Calculated properties

## diamond cubic Si (space group Fd-3m, no. 227), Ag_{Si}, charge -1, spin 1, about C3v symmetry, nucleus: Si with 4 Si at 2.36 Å, 7.69 Å from the atom with the most spin, mean of 6 alike
DD-PBE0 on HSE06 geometries results
remark: the ground state is unsure
net unpaired spin inside the atomic Voronoi polyhedron: 0.015 electrons